Computed values

[r2SCAN] LaPtGe3 (lanthanum platinum germanide) (#10), Al on the Ge site (site 2 of 3), 16.7% Al doping: density of electronic states g(E) within roughly 0.4 eV on either side of the Fermi level = 0.363 states/eV per atom